Calculated properties

Within optB88-vdW//rev-vdW-DF2, TaCl adsorbed on aluminum-terminated Al₃Ta(110) after deposition of 17.2 at./nm² of aluminum (1.4 nm² cell) (remark: the same calculation in rev-vdW-DF2 missed its lab check on clean surfaces; the surface itself rearranges) is found to have a formation energy, ΔE_form, using solid Ta, HCl gas and H₂ gas as references of -0.76 eV and an adsorption energy relative to that on the clean surface (positive = destabilized) of -0.44 eV.
Within r2SCAN+rVV10 on rev-vdW-DF2 geometries, an ordered monolayer of the amine C8H19N (R-NH2 → RNH2*, R = octyl) on bare SnO₂(110) in the rutile structure (3.11 molecules per nm², 2 per cell) (remark: not checked against measurements; sensitive to the slab's thickness) is found to have a monolayer formation energy per molecule from the uncoated substrate and the vapor (negative values favorable) of -2.56 eV.